crystal & symmetry & theory & remark & ΔH_mix relative to Rb₂ZrClBr₅ (I4mm) and Rb₂ZrClI₅ (I4mm) [meV atom⁻¹] \\
\hline
Rb₂ZrClI₄Br & I4mm & DFT-HSE06 & doubtful: the cell and its end members may not have kept one structure & -1.880 \\
Rb₂ZrClI₂Br₃ & Fmm2 & DFT-HSE06 & doubtful: the cell and its end members may not have kept one structure & 2.210 \\